Simulation summary

ZnTe (F-43m) with In on 3.12% of the Zn sites (5.6×10²⁰ cm⁻³), periodic array of neutral dopants, at the undoped r2SCAN+rVV10 lattice, no spin-orbit coupling | TASK on r2SCAN geometries (remark: not checked against measurements) | theoretical mean energy of the minority-spin In s level in the gap (above the valence band edge) 2.62 eV | theoretical bottom of the minority-spin In s level in the gap (above the valence band edge) 2.31 eV | theoretical top of the minority-spin In s level in the gap (above the valence band edge) 2.70 eV | filling of the minority-spin In s level in the gap 0.0 % | share on In of the minority-spin In s level in the gap 35 %